With HSE12, we obtain for the (101̄0) surface of TiTaAl [P6₃/mmc, hexagonal] (thickness t = 15.8 Å) an electronic DOS in a window of about ±0.2 eV centered on the Fermi energy of 0.395 states/eV per atom.